First-principles data

PBEsol gives FeB-type HfSi(0 0 1) surface (film thickness 7.8 Å) a density of states N(E) averaged over approximately E_F ± 0.2 eV of 0.758 states/eV per atom.
PBEsol predicts that a neutral Ge vacancy in Ti2SiGe (C2/m) (28-atom cell, from the pure elements) (remark: doubtful: the cell's symmetry or starting geometry may have kept it from a lower structure) has an energy of formation of 2.0 eV.
PBE+D3(BJ) gives an isolated sheet of TaSnTe₄ (P2/m) (thickness 1 layer) (remark: doubtful: the k-mesh, or the interpolation on it, may be too coarse) a density of states N(E) averaged over approximately E_F ± 0.2 eV of 0.260 states/eV per atom.
Experiment gives SnO (tP4, P4/nmm) a density of 6.45 g/cm³. rev-vdW-DF2 predicts that SnO (Pmn2₁) has a unit-cell parameter a of 3.365 angstrom, a cell parameter along the b axis of 5.862 angstrom, a c-axis length of 3.860 angstrom, a crystallographic density D_x of 5.876 g/cm3, an average nearest-neighbor distance ⟨d_NN⟩ of 2.149 angstrom and a mean layer spacing of 5.862 angstrom.
PBEsol predicts that Ir substituting for Fe in FeAs2 (Pnnm) (1 in 8) has a net spin magnetisation per cell of 0.968 Bohr magnetons and a maximum site-projected spin moment of 0.431 Bohr magnetons.
MACE-MPA-0+D3(BJ) (machine-learned potential) predicts that the Cuᵢ⁰ defect in beta-GaSe (gallium-rich, 32 atoms/cell) has an energy of formation of 1.1 eV.
PET-OMat-S (machine-learned potential) gives a neutral S interstitial in sulvanite-type Cu3TaS4 (P-43m) (32-atom cell, from the pure elements) an energy of formation of 1.4 eV.
HSE06 predicts that a sheet of SbInSe2Te has a calculated electronic band gap of 1.1 eV.
r2SCAN gives NaBiS₂(0 1 0) surface (Fdd2) (film thickness 8.8 Å) a CBM depth below vacuum of 3.7 eV.
PBEsol predicts that the N_{Ga} defect (next to 2 Ge) in Ga₁₃Ge₂ (R3̄m) (on 1 of 26 sublattice sites) (remark: doubtful: it includes the strain energy of another functional's geometry) has a substitution energy of 1.2 eV.
r2SCAN predicts that Cr₂SbTe(112̄0) surface (P6̄m2) (film thickness 8.0 Å) has a net spin moment of 1.8 μ_B/atom.
PBE predicts that the V_{F}⁰ defect in LiF₂H (R3̄m) (biaxial ε_∥ = -2%, (0001) plane in the ordered lattice's basis, cell size 32 atoms, μ_i at pure-element values) has an energy of formation of 6.3 eV.
PBEsol gives Mo₃CrN₄(112̄0) surface (P6̄m2) (film thickness 7.0 Å) (remark: doubtful: it includes the strain energy of another functional's geometry) a surface formation energy of 2.7 J m⁻².
PW91 gives a (112̄0)-oriented slab of ordered InP₀.₅As₀.₅ (t_film ≈ 10 Å, surface ∥ parent {110}_cubic, outermost In → Sb) a calculated electronic band gap of 0.0 eV.
PBEsol predicts that AlGaS3 (R3c) has a crystallographic density D_x of 3.634 g/cm3, an average nearest-neighbor distance ⟨d_NN⟩ of 2.384 angstrom, a unit-cell parameter a of 6.089 angstrom, a c-axis length of 16.47 angstrom and a mean separation ⟨d⟩ between aluminum and its 6 closest neighbors of 2.413 angstrom.
PBE0 gives Sc3InN4 (P-43m) a calculated electronic band gap of 4.0 eV.